{"formula": "GdRhTe", "sg": "F-43m", "xc": "r2SCAN+rVV10", "formation energy [eV per atom]": -1.21}
{"formula": "BaCuSiTe3", "sg": "Pc", "lab value": "BaCuSiTe3 (monoclinic): density 5.444 g/cm³ (from X-ray cell)", "xc": "r2SCAN meta-GGA", "density [g/cm³]": 5.28, "energy above competing phases [meV/atom]": 8, "cohesive energy [eV/atom]": 3.70}
{"formula": "AgNb4S8", "sg": "R3m", "case": "(0001) facet, different surface termination", "xc": "r2SCAN+rVV10", "surface energy [J/m²]": 0.22}
{"formula": "CaMoN2", "sg": "P63/mmc", "xc": "r2SCAN meta-GGA", "volume [Å³ per atom]": 11.2}
{"formula": "Ca24Ru5MoO36", "sg": "P-3", "xc": "r2SCAN meta-GGA", "bulk modulus [GPa]": 118}
{"formula": "LiPd3Si2", "sg": "P21/m", "xc": "r2SCAN meta-GGA", "density [g/cm³]": 7.80, "energy above competing phases [meV/atom]": 41, "cohesive energy [eV/atom]": 4.47, "states at Fermi level [per eV per atom]": 0.29}
{"formula": "GeSb4Te6S", "sg": "P-3m1", "xc": "the study of doping limits (r2SCAN+rVV10, against HSE06's band edges)", "n-type doping limit below the conduction-band bottom [eV]": 0.45, "p-type doping limit above the valence-band top [eV]": -0.04}
{"formula": "Dy5Bi4Te", "sg": "I4/m", "xc": "r2SCAN+rVV10", "volume [Å³ per atom]": 30.3}
{"formula": "Y9Ga5S21", "sg": "P63", "xc": "r2SCAN meta-GGA", "formation energy [eV per atom]": -1.81}
{"formula": "PtIn", "sg": "C2/m", "xc": "r2SCAN meta-GGA", "shear modulus [GPa]": 49, "Young's modulus [GPa]": 131}
{"formula": "distrontium cerate", "sg": "Pbam", "xc": "r2SCAN+rVV10", "formation energy [eV per atom]": -3.39}
{"formula": "Cu3GeO4", "sg": "Cmcm", "xc": "r2SCAN+rVV10", "net magnetic moment [μB per atom]": 0.00}